First-principles data

At the rev-vdW-DF2 level, HCOOH* dissociation to COOH* and H* on Rh(211) with 1.7 preadsorbed methylcyclopentadienyl groups per nm² (1.78 nm² surface supercell) (remark: not checked against measurements; the layer has a lower arrangement that the search missed) shows a surface reaction energy ΔE, each adsorbate in its own cell of -0.74 eV.